{"compound": "Ti2TaVN6", "space_group": "#73", "system": "ISPIN = 1", "method": "r2SCAN", "mean atomic volume [Å³ per atom]": 10.6}